DFT results

actinium bromide (AcBr₃) (space group P6₃/m, No. 176) by r2SCAN+rVV10 -> mean atoms-in-molecules (AIM) charge on Ac 2.18 e, mean atoms-in-molecules (AIM) charge on Br -0.73 e
Y2PtCuGa4 (space group Amm2) by r2SCAN -> mean atoms-in-molecules (AIM) charge on Y 1.66 e, mean atoms-in-molecules (AIM) charge on Pt -1.66 e, mean atoms-in-molecules (AIM) charge on Cu -0.69 e, mean atoms-in-molecules (AIM) charge on Ga -0.24 e
La₄BiPS₂ (space group P2/m, No. 10) by r2SCAN+rVV10 -> mean atoms-in-molecules (AIM) charge on La 1.60 e, mean atoms-in-molecules (AIM) charge on Bi -1.55 e, mean atoms-in-molecules (AIM) charge on P -1.84 e, mean atoms-in-molecules (AIM) charge on S -1.51 e
CoNi₄Ru (space group C2/m, No. 12) by r2SCAN -> mean atoms-in-molecules (AIM) charge on Co 0.23 e, mean atoms-in-molecules (AIM) charge on Ni -0.03 e, mean atoms-in-molecules (AIM) charge on Ru -0.12 e
ZrPdAl₂ (space group P4/mmm, No. 123) by r2SCAN -> mean atoms-in-molecules (AIM) charge on Zr 0.78 e, mean atoms-in-molecules (AIM) charge on Pd -2.02 e, mean atoms-in-molecules (AIM) charge on Al 0.62 e
Rb₂BaOs₂O₇ (space group I4/mmm, No. 139) by r2SCAN -> mean atoms-in-molecules (AIM) charge on Rb 0.86 e, mean atoms-in-molecules (AIM) charge on Ba 1.59 e, mean atoms-in-molecules (AIM) charge on Os 2.30 e, mean atoms-in-molecules (AIM) charge on O -1.13 e
Sr₂CuAg (space group Amm2, No. 38) by r2SCAN -> mean atoms-in-molecules (AIM) charge on Sr 1.25 e, mean atoms-in-molecules (AIM) charge on Cu -1.16 e, mean atoms-in-molecules (AIM) charge on Ag -1.35 e
C₂₁H₃₀CuF₆Sb (space group R3, No. 146) by r2SCAN+rVV10 -> mean atoms-in-molecules (AIM) charge on Cu 0.64 e, mean atoms-in-molecules (AIM) charge on C -0.04 e, mean atoms-in-molecules (AIM) charge on Sb 3.39 e, mean atoms-in-molecules (AIM) charge on H 0.04 e, mean atoms-in-molecules (AIM) charge on F -0.73 e
rubidium superoxide (RbO₂) (space group Immm, No. 71) by r2SCAN -> mean atoms-in-molecules (AIM) charge on Rb 0.89 e, mean atoms-in-molecules (AIM) charge on O -0.44 e
Cs₃Ac₂NpSe₆ (space group C2/m, No. 12) by r2SCAN+rVV10 -> mean atoms-in-molecules (AIM) charge on Cs 0.78 e, mean atoms-in-molecules (AIM) charge on Ac 2.00 e, mean atoms-in-molecules (AIM) charge on Np 1.82 e, mean atoms-in-molecules (AIM) charge on Se -1.36 e
NaLiOsCl₆ (space group P3̄1c, No. 163) by r2SCAN -> mean atoms-in-molecules (AIM) charge on Na 0.89 e, mean atoms-in-molecules (AIM) charge on Li 0.91 e, mean atoms-in-molecules (AIM) charge on Os 1.55 e, mean atoms-in-molecules (AIM) charge on Cl -0.56 e
Sc₆NiIn₂ (space group P6̄2m, No. 189) by r2SCAN -> mean atoms-in-molecules (AIM) charge on Sc 1.27 e, mean atoms-in-molecules (AIM) charge on Ni -3.10 e, mean atoms-in-molecules (AIM) charge on In -2.27 e